Calculated properties

Crystal; Space group; Case; Functional; Calculated smallest direct gap [eV]; observed
CdSe; P42/mnm; (001) surface, 10.8 Å film; GGA-PBEsol; 1.214; bulk CdSe (P63mc): band gap 1.74 eV (300 K)
Ba2O8Sn3(110) slab; C2/m; 5.7-Å-thick slab; optPBE-vdW; 2.167; -
Ag4O5Te; I4/m; -; HSE; 1.011; -
GeO6SrTe(11-20) slab; P312; 10.2-Å-thick slab; HSE12s; 3.950; -